Simulation summary

We ran MACE-MPA-0 (machine-learned potential) on Cu substituting for Zn in ZnMn2Se4 (I41/amd) (1 in 4) and found that its ΔE$_{sub}$ is 0.57 eV.
We ran WC on a copper substitutional on zinc (CuZn) (site 1 of 3) in monoclinic ordered Cd$_{0.25}$Zn$_{0.75}$O (Pm) (1 in 12) (remark: doubtful: it includes the strain energy of another functional's geometry) and found that its ΔE$_{sub}$ is 2.77 eV.
We ran GGA-PBEsol on a chlorine substitutional on selenium (ClSe) (next to 3 Cd and 1 Mn) in monoclinic CdMnSe$_2$ (Cm) (1 in 16) and found that its ΔE$_{sub}$ is 0.38 eV.
When a chlorine substitutional on tellurium (ClTe) in trigonal NiTeSe (P3m1) (1 in 9) is calculated with PET-OMAD-S (machine-learned potential), the ΔE$_{sub}$ is -0.22 eV.
When a phosphorus substitutional on silicon (PSi) (site 3 of 4) in monoclinic ordered Sn$_{0.2}$Ge$_{0.4}$Si$_{0.4}$ (Cm) (1 in 12) is calculated with DFT-LDA (remark: doubtful), the ΔE$_{sub}$ is 0.27 eV.
When a lead substitutional on scandium (PbSc) in rhombohedral AuScO$_2$ (R-3m) (1 in 7) is calculated with MACE-MPA-0 (machine-learned potential), the ΔE$_{sub}$ is 6.89 eV.
We ran GGA-PBEsol on a tungsten substitutional on zirconium (WZr) (6-fold site) in η-Zr$_4$Ru$_2$N (1 in 16) (remark: doubtful) and found that its ΔE$_{sub}$ is 0.77 eV.
When a selenium substitutional on tellurium (SeTe) in a sheet of HfSiTe (under +0.5% of biaxial strain in its plane, 1 in 8) is calculated with PET-MAD-S 1.6 (machine-learned potential), the ΔE$_{sub}$ is -0.88 eV.
We ran SevenNet-l3i5 (machine-learned potential) on a cadmium substitutional on indium (CdIn) in rhombohedral Y$_3$In$_2$N$_5$ (R-3m) (1 in 6) and found that its ΔE$_{sub}$ is 0.67 eV.
When Au substituting for Pt in W6RhPt (P4/mmm) (1 in 4) is calculated with GGA-PBEsol, the ΔE$_{sub}$ is 1.16 eV.
We ran DFT-LDA on Zn substituting for B (next to 4 As) in InB2PAs2 (P3m1) (1 in 8) (remark: doubtful: it includes the strain energy of another functional's geometry) and found that its ΔE$_{sub}$ is -0.45 eV.
When a selenium substitutional on sulfur (SeS) in sulvanite-type Cu$_3$TaS$_4$ (P-43m) (1 in 16) is calculated with PET-OMat-S (machine-learned potential), the ΔE$_{sub}$ is 0.22 eV.